Ni₂CuAuSn₈ (I4/mmm) was studied in OFR2 (remark: doubtful: it includes the strain energy of another functional's geometry), where its energy of mixing from NiCuSn4 and NiAuSn4 in the P4/mmm structure equals 3.109 meV/atom.